crystal & symmetry & theory & net spin moment [μB/atom] & experimental value \\
\hline
VRuO$_4$ & Cmmm, no. 65 & r2SCAN & 0.15 & - \\
Bi$_4$ThY$_3$ & Cmmm, no. 65 & r²SCAN+rVV10 & 0.00 & - \\
PtYbP & P$\bar{6}$m2, no. 187 & r2SCAN & 0.00 & - \\
Rh$_5$TaTi$_6$ & Immm, no. 71 & r2SCAN & 0.00 & - \\
Nb2NiSi2 & P4/mbm & r2SCAN & 0.00 & - \\
Zn$_{11}$NiLa & C2/m, no. 12 & r2SCAN & 0.00 & - \\
Zr3Ta2C5 & R-3m & r2SCAN & 0.00 & - \\
Sc5Sb4S & I4/m & r2SCAN & 0.00 & - \\
defect chalcopyrite zinc aluminum telluride & - & r²SCANh & 0.00 & - \\
Fe3Al & Fm-3m & r2SCAN & 1.85 & saturation moment per atom 1.3 μB \\
GaLiSi$_2$Se$_6$ & Cc, no. 9 & HSEsol & 0.00 & - \\
LiYW2O8 & P2/c & r2SCAN & 0.00 & - \\